Simulation summary

Crystal  System  Theory  Remark  Diffusion cross-section Q⁽¹⁾ at E = 100 eV [Å²]  Diffusion cross-section Q⁽¹⁾ at E = 300 eV [Å²]  Diffusion cross-section Q⁽¹⁾ at E = 1000 eV [Å²]  Diffusion cross-section Q⁽¹⁾ at E = 3000 eV [Å²]
an isolated pair of neutral Mn and Ru atoms  lowest electronic state found, classical scattering by the repulsive part of the potential, by centre-of-mass energy  scalar-relativistic r²SCAN  not checked against measurements  3.58  2.35  1.36  0.719